AlBN₂ (space group P4̄m2, tetragonal) by r2SCAN+D3(BJ) => CBM effective mass 0.40 m0
ordered Zr₀.₂₅Ti₀.₇₅O₂ (space group Cmmm, orthorhombic), -1.6% equibiaxial strain in (010) by vdW-DF (remark: doubtful) => CBM effective mass 1.02 m0
TaNbO5 (space group I4mm) by GGA-PBEsol => CBM effective mass 0.39 m0
Lu2Si2O7 (space group Fd-3m), +0.5% uniaxial strain along [110] by MS2 (remark: doubtful) => CBM effective mass 1.18 m0
Pb2SrCl6 (space group I4/mmm) by GGA-PBE => CBM effective mass 1.02 m0
HfSiO4 (space group Ima2), -1% uniaxial strain along [100] by GGA-PBE => CBM effective mass 0.81 m0
ordered Hf₀.₅Ti₀.₅Cl₄ (space group P2, monoclinic) by PBE+D3(BJ) (remark: doubtful) => CBM effective mass 4.91 m0
Mg4GeSiO8 (space group P3m1) by GGA-PBEsol => CBM effective mass 0.41 m0
lithium strontium aluminum telluride Li₃SrAlTe₄ (space group P4̄3m, cubic), -2% equibiaxial strain in (001) by r²SCAN => CBM effective mass 0.34 m0
Ge5Si3 (space group R3m), +2.25% uniaxial strain along [0001], other dimensions held by GFN1-xTB (tight binding) (remark: doubtful: the gap is so narrow that the bands may be inverted) => CBM effective mass 0.27 m0
ZnPtO3 (space group Cmcm) by r²SCAN => CBM effective mass 0.95 m0
InAlSb2 (space group P3m1) by r²SCAN => CBM effective mass 0.09 m0
Ge₂Y₂Te₅ (space group P3̄m1, trigonal) by r2SCAN+rVV10 => CBM effective mass 0.72 m0
Li₂Be₂AsSb (space group P6̄m2, hexagonal) by SCAN => CBM effective mass 0.25 m0
Al2ZrO5 (space group Cmcm), +3.38% shear strain between [100] and [001] by r²SCAN => CBM effective mass 1.54 m0
SnGe₂O₆ (space group C222, orthorhombic) by GGA-PBEsol => CBM effective mass 0.39 m0
GeSi5N8 (space group Pm), -1.5% biaxial strain in the (001) plane by GFN1-xTB (tight binding) => CBM effective mass 0.83 m0
SrTiO3 (space group Imma) by r2SCAN+rVV10 => CBM effective mass 0.64 m0 [lab value: SrTiO3 (phase not stated): electron mass = 5 m_e (1.4e+20 carriers per cm³, 0.3 to 4 K, density-of-states, all ellipsoids, n-type, electronic heat capacity)]
Mo3S4Se2, sheet by LDA => CBM effective mass 0.51 m0
K₂Ca₂AsBi (space group P4mm, tetragonal) by GGA-PBE => CBM effective mass 0.18 m0
ordered Zr₀.₆Ti₀.₄O₂ (space group I4/mmm, tetragonal), 3 GPa by GGA-PBE (remark: doubtful) => CBM effective mass 2.18 m0
W3MoSe6Te2 (space group Pmm2) by rSCAN => CBM effective mass 0.65 m0
tin monoxide, two-dimensional (2D) nanosheet by rSCAN (remark: doubtful: it relaxed to a cell whose proportions differ from the given one's by over 8%) => CBM effective mass 0.53 m0
ordered W₀.₂₅Mo₀.₇₅S₂ (space group Pmm2, orthorhombic) by LDA (remark: doubtful) => CBM effective mass 0.72 m0
ordered Sn₀.₅Si₀.₅O₂ (space group I4₁md, tetragonal) by GGA-PBE => CBM effective mass 0.26 m0
scandium aluminate (space group R3c, rhombohedral) by GGA-PBE (remark: doubtful) => CBM effective mass 2.74 m0
RbBiO2 (space group R-3m) by LDA => CBM effective mass 0.33 m0
zirconium oxysulfide (space group P2₁3, cubic), +2.25% biaxial (001) strain at constant perpendicular cell length by PW91 => CBM effective mass 1.02 m0
MoSeS (space group C2/m), -1% biaxial strain in the (100) plane by LDA (remark: doubtful) => CBM effective mass 0.51 m0
Pb₄Cd₄S₇Se (space group Cm, monoclinic) by LDA => CBM effective mass 0.87 m0
GeSi₂N₄ (space group Pm, monoclinic), -0.5% equibiaxial strain in (100) by GGA-PBEsol => CBM effective mass 0.40 m0
ordered WSe₀.₅Te₁.₅ (space group P6̄m2, hexagonal), P3m1 site ordering, fraction of unlike pairs = 15% by LDA => CBM effective mass 0.45 m0